Calculated properties

Calculations on orthorhombic NiCo2B (Pnma) with GGA-PBEsol yield a D(E) averaged from about 0.4 eV below to about 0.4 eV above E_F of 1.023 states/eV per atom, a spin polarization near E_F of -51.96 % and a largest local magnetic moment (spin contribution) of 1.127 μ_B.
Calculations on monoclinic RbSbV2O7 (P2/c) with r2SCAN meta-GGA yield a largest local magnetic moment (spin contribution) of 1.040 μ_B.
With revPBE, we obtain for tetragonal FePtNi6 (P4/mmm) (under +3.6% shear between [110] and [001]) a theoretical E_g of 0.00 eV.
With PET-OMat-S (machine-learned potential), we obtain for rhombohedral LaZnFeO4 (R3m) a Hill-averaged shear modulus G_H of 42.74 GPa, an E_Hill of 115.1 GPa, a C11 of 168.7 GPa, a C12 of 89.02 GPa, a C13 of 111.2 GPa and a C33 of 172.6 GPa.
Calculations on hexagonal Na2SrSnO4 (P-6m2) (+0.8% [0001] uniaxial strain) with GGA-PBE (remark: doubtful) yield a theoretical E_g of 0.37 eV.
With GGA-PBEsol, we obtain for Zr4Nb2CN5 (Pm) (+1% biaxial strain in the (100) plane) a D(E) averaged from about 0.4 eV below to about 0.4 eV above E_F of 0.346 states/eV per atom, an energy difference ΔE with respect to the unstrained lattice of 3.569 meV/atom and a mean biaxial stress (tension positive) of 5.085 GPa.
With GGA-PBE, we obtain for InGaAl2O6 (R3) (+2% biaxial strain in the (0001) plane) (remark: doubtful) a hole effective mass (harmonic mean over directions) of 2.829 m₀.
With MACE-MPA-0 (machine-learned potential), we obtain for cubic MoGe (P213) (-1% equibiaxial strain in (001)) a mean atomic volume of 15.5 Å3/atom.
With PET-OMat-S (machine-learned potential), we obtain for orthorhombic FeMnPtNi (Pmmm) (remark: not the ground state) a Hill-averaged shear modulus G_H of 71.05 GPa and an E_Hill of 175.3 GPa.
With PET-OMat-S (machine-learned potential), we obtain for orthorhombic Mn2Cu2GeSb (Pmm2) (+1% equibiaxial strain in (100)) an energy difference ΔE with respect to the unstrained lattice of 1.167 meV/atom and a mean biaxial stress (tension positive) of 1.150 GPa.
With SCAN, we obtain for AlSi2Se6 (C222) (remark: doubtful: it includes the strain energy of another functional's geometry) a ΔH_f of -0.25 eV per atom.
Calculations on Cr2Ni3Zn (P4/mmm) with MACE-MPA-0 (machine-learned potential) yield a mean atomic volume of 11.5 Å3/atom.
Calculations on monoclinic ordered Pb3Mg0.5Zn0.5Se4 (P2/m) with MACE-MPA-0 (machine-learned potential) yield a mean atomic volume of 27.4 Å3/atom.
With HSE06 hybrid DFT, we obtain for monoclinic ordered Ta0.5Nb0.5N (Pc) a theoretical smallest direct gap of 1.310 eV.
With HSE06 hybrid DFT, we obtain for a two-dimensional structure of ZrSeTe a theoretical E_g of 1.06 eV.
Calculations on trigonal PbZn3S4 (P3m1) (in the unit cell of CdZn3S4) with PW91 yield a theoretical E_g of 0.93 eV.